DFT results

C₁₀H₉N₃ (P1̄, triclinic), P = 0.5 GPa | r²SCAN+D3(BJ) | hole mass (harmonic mean over directions) 3.263 m_e
BaGa2In2O7 (R32) | PBEsol (remark: doubtful) | hole mass (harmonic mean over directions) 6.261 m_e
baddeleyite-type scandium oxyfluoride, +1% isotropic strain within the (001) plane | LDA (remark: doubtful) | hole mass (harmonic mean over directions) 1.604 m_e
C₈H₆N₂O₂Se₄ (P1̄, triclinic), +0.8% isotropic strain within the (100) plane | rVV10 | hole mass (harmonic mean over directions) 0.435 m_e | energy relative to the unstrained cell 0.043 meV/atom | mean in-plane stress, positive in tension 0.082 GPa
ZnCd₂SSe₂ (Cmc2₁, orthorhombic), uniaxial strain ∥ [100]: +2.4% | vdW-DF-cx | hole mass (harmonic mean over directions) 0.274 m_e
SnPb₇S₈ (Fm3̄m, cubic) | mBJ | hole mass (harmonic mean over directions) 0.134 m_e
Al₂Se₃S₂ (Cm, monoclinic), uniaxial strain ∥ [010]: -2% | MGGAC (remark: doubtful) | hole mass (harmonic mean over directions) 3.250 m_e
germanium tetrabromide (I4̄2m, tetragonal), P = 6 GPa | PBEsol+D3 (remark: doubtful) | hole mass (harmonic mean over directions) 0.530 m_e
YSc2In2N5 (I4/mmm) | r2SCAN | hole mass (harmonic mean over directions) 0.369 m_e
CsPo (Pbam), +1% biaxial strain in the (001) plane | r2SCAN | hole mass (harmonic mean over directions) 0.581 m_e
C₃H₃N₇S₃ (P1̄, triclinic), P = 1.5 GPa | PBEsol+D3 (remark: doubtful) | hole mass (harmonic mean over directions) 4.934 m_e
C4Cl6Ge2O4Ru (P21/c), at 4 GPa | rVV10 (remark: doubtful) | hole mass (harmonic mean over directions) 3.576 m_e
TlBiF₆ (Fm3̄m, cubic), uniaxial strain ∥ [001]: -2.4% | r2SCAN | hole mass (harmonic mean over directions) 0.700 m_e | energy relative to the unstrained cell 8.368 meV/atom | uniaxial stress, positive in tension -4.933 GPa
Na2InBiCl6 (R3) | PBEsol | hole mass (harmonic mean over directions) 1.177 m_e
C₁₆H₂₄I₄CuN₂ (C2, monoclinic) | r2SCAN (remark: doubtful) | hole mass (harmonic mean over directions) 4.640 m_e
hexagonal lithium peroxide, uniaxial strain ∥ [11̄00]: -0.75% | HSE06 (remark: doubtful) | hole mass (harmonic mean over directions) 2.865 m_e
β-acetonitrile (MeCN) (Cmc2₁, orthorhombic) | PBEsol+D3 | hole mass (harmonic mean over directions) 2.119 m_e
Ir4P4Se3S (R3) | r2SCAN | hole mass (harmonic mean over directions) 0.502 m_e
C₁₀H₂₀MgO₁₂ (P1̄, triclinic), P = 1.5 GPa | HLE17 | hole mass (harmonic mean over directions) 5.118 m_e
C₁₃H₁₀N₄Se₅ (C2, monoclinic) | rVV10 | hole mass (harmonic mean over directions) 1.117 m_e
orthorhombic lanthanum lutetium oxide, -1.2% isotropic strain within the (100) plane | PBEsol | hole mass (harmonic mean over directions) 1.073 m_e | energy relative to the unstrained cell 3.619 meV/atom | mean in-plane stress, positive in tension -3.057 GPa
GaBa₂O₃Br (P4/nmm, tetragonal), P = 6 GPa | HSE06 (remark: doubtful) | hole mass (harmonic mean over directions) 2.282 m_e
Bi₂MgO₄ (C2/m, monoclinic), P = 1.5 GPa | PBEsol | hole mass (harmonic mean over directions) 0.867 m_e
InTlCl₆ (C2, monoclinic), -2.4% isotropic strain within the (001) plane | r²SCAN+D3(BJ) (remark: doubtful) | hole mass (harmonic mean over directions) 2.081 m_e
TiZr₃Ba₄O₁₂ (P4/mmm, tetragonal), P = 2 GPa | PBEsol (remark: doubtful) | hole mass (harmonic mean over directions) 1.376 m_e
aluminum monoxycarbide (R3̄m, rhombohedral) | MGGAC | hole mass (harmonic mean over directions) 0.637 m_e
AgBi2S3Cl (P21/m), +2% biaxial strain in the (001) plane | PBEsol (remark: doubtful) | hole mass (harmonic mean over directions) 0.416 m_e
Si2H8N2 (P21/c) | PBEsol+D3(BJ) (remark: doubtful) | hole mass (harmonic mean over directions) 4.670 m_e
krypton (P6₃/mmc, hexagonal) | OFR2 (remark: doubtful) | hole mass (harmonic mean over directions) 3.365 m_e
AlGaSc₂N₄ (Cm, monoclinic) | PBEsol | hole mass (harmonic mean over directions) 0.432 m_e | shear modulus (Hill average) 137.0 GPa | Young's modulus (Hill average) 339.2 GPa | Poisson's ratio (Hill average) 0.238 | longitudinal speed of sound in a polycrystal 8.947 km/s
CsAu (Pm-3m) | rSCAN | hole mass (harmonic mean over directions) 0.198 m_e
Pb3ZrTi2O9 (P4/mmm) | r2SCAN | hole mass (harmonic mean over directions) 0.463 m_e